{"compound": "V₂Pb₃O₇", "space_group": "Ccce, No. 68", "method": "PBE+U", "largest atomic spin magnetic moment [μ_B]": 1.010}